First-principles data

[DFT-PBEsol] tetragonal PbTiO3 in P4mm, +2.4% biaxial strain in the (001) plane: E(ε) − E(0) = 8.019 meV per atom
[DFT-PBEsol] Ga7N4P3 in R3m, +3% uniaxial strain along [0001]: E(ε) − E(0) = 8.808 meV per atom, tension-positive uniaxial stress = 6.396 GPa